First-principles data

K2Ca2BiP in P4mm by r²SCAN+rVV10 -> hole mass (in the ab plane) 1.2 m_e
Al2 Ba1 Se4 in Cccm by r²SCAN+rVV10 -> hole mass (along b) 0.82 m_e, hole mass (along c) 1.3 m_e, hole mass (along a) 1.5 m_e